We ran vdW-DF-cx on the P_Se defect (site 2 of 3) in InGa₃TeSe₃ in P3m1, no. 156 (1 in 12) (remark: doubtful: the moment doesn't fit the electron count, so bands are partly filled on this k-mesh) and found that its net spin moment of the cell is 0.555 μB and its largest spin moment on one atom is 0.094 μB.